DFT results

GaAlCo$_{2}$Ir$_{2}$Ca$_{4}$ [C2, monoclinic] by optPBE-vdW (remark: doubtful: it includes the strain energy of another functional's geometry) => E$_{form}$ -0.4 eV/atom
Bi$_{2}$Sr$_{4}$Se [I4/mmm, tetragonal] by r²SCAN (remark: doubtful) => mean electronic dielectric constant ε$_{∞}$ 9.432, static refractive index n(0) averaged over directions 3.071
NiLuLiGe [F-43m, cubic] by MS1 => E$_{form}$ -0.6 eV/atom
Ag$_{2}$Ba$_{3}$P$_{4}$ [C2/m, monoclinic] by PET-OMat-S (machine-learned potential) => E$_{form}$ -0.7 eV/atom